formula	method	remark	result
CdZnTe2(110) covered by PtBi2	r²SCAN	-	interfacial energy per unit area (γ_int) 0.78 J m⁻²
cubic Yb(110) contact on cubic SiGe(110)	r²SCAN+rVV10 with HSE06 band edges	this method failed a lab check: a barrier's change between two metals on one substrate	electron Schottky barrier 0.44 eV; hole Schottky barrier 0.57 eV
In2AsP channel with a Si0.8In0.2O1.9 dielectric	r²SCAN	a learned potential made the glass; this method failed its lab check	insulator mass density ρ 2.867 g/cm3; electronic contribution to the insulator's dielectric constant 2.352
1L-ZrSe2/In(101) interface	r²SCAN+rVV10 with HSE06 band edges	this method failed a lab check: a barrier's change between two contacts, against spectra	electron Schottky barrier 0.204 eV; hole Schottky barrier 0.838 eV
Ge(111) covered by TaIr3	r²SCAN	-	interfacial energy per unit area (γ_int) 1.51 J m⁻²
Zr(0001)/B2O3(01−11)	r²SCAN+rVV10	this method failed its lab check	work of separation (WoS) 1.34 J m⁻²; work of adhesion W_ad (at most 2γ_metal) 1.34 J m⁻²; equilibrium wetting angle θ_eq 108 deg
4H-SiC channel with a Ba0.8Ti0.2O1.2 dielectric	r²SCAN with hybrid band edges	a learned potential made the glass; this method failed a lab check: barrier for electrons	conduction band offset (insulator relative to the semiconductor) 0.366 eV
YSi on AlGaN2(10-10)	r²SCAN with HSE06 band edges	this method failed its lab check	electron Schottky barrier 1.62 eV; hole Schottky barrier 2.57 eV
cubic Rb2Se(111)/orthorhombic LaFeO3(110) heterostructure	r²SCAN+rVV10 with HSE06 band edges	-	valence band discontinuity ΔE_v (positive if higher in the film) 2.13 eV; conduction band discontinuity ΔE_c (positive if higher in the film) 1.10 eV
cubic Tl2PtCl6(111) on top of rhombohedral CrGeTe3(0001)	r²SCAN+rVV10	-	work of interfacial separation 0.29 J m⁻²; closest atomic contact across the interface 3.59 Å; interface dipole (ID) 0.24 eV
I4/mcm Zr2Ni(110) on P21/c La2Si2O7(001)	r²SCAN+rVV10	this method failed a lab check: work of separation	work of interfacial separation 1.96 J m⁻²
I4/mmm Ba2HfS4(101) on R3c LiTaO3(11-20)	r²SCAN+rVV10	-	work of interfacial separation 1.25 J m⁻²; closest atomic contact across the interface 2.04 Å; interface dipole (ID) -0.80 eV
Sr(001)/TiAl-ended Ti3AlC(111)	r²SCAN+rVV10	-	work of separation (WoS) 1.86 J m⁻²; work of adhesion W_ad (at most 2γ_metal) 0.84 J m⁻²; equilibrium wetting angle θ_eq 0 deg; equilibrium interface separation d_eq 2.89 Å
Pbca HfO2(010) on I4/mmm OsAl2(001)	r²SCAN+rVV10 with HSE06 band edges	-	valence band discontinuity ΔE_v (positive if higher in the film) -4.21 eV; conduction band discontinuity ΔE_c (positive if higher in the film) 0.77 eV
Pm-3m PrCd(100) on I41/amd In2S3(001)	r²SCAN+rVV10	-	closest atomic contact across the interface 2.87 Å; interface dipole (ID) -1.54 eV
crystalline HfTiN2/HfO2	r²SCAN	a learned potential made the glass; this method failed its lab check	effective work function 3.535 eV